DFT results

[r2SCAN meta-GGA] amorphous InGaZnO4 of low density (5.24 g/cm³), O atom (bonded to 3 In and 1 Zn; 2.71 Å from the defect) at an O vacancy holding one H (charge -1; as H on metal; the missing O was bonded to 2 In and 2 Zn; nearest metals In at 1.5 Å, In at 2.1 Å, Zn at 2.5 Å, Zn at 2.6 Å and Ga at 3.9 Å) (remark: not checked against measurements; a learned potential made the glass; metals trap two of the electrons, and in HSE06 such forms are almost never as stable as charge +1; without the cell's charged background, about 0.2 eV higher per unit of positive charge; with the core hole its sign may differ): initial-state oxygen 1s core-electron binding energy minus its mean value in the film without defects = 0.52 eV, initial-state chemical shift of the O 1s XPS binding energy from the same atom's defect-free value = 0.00 eV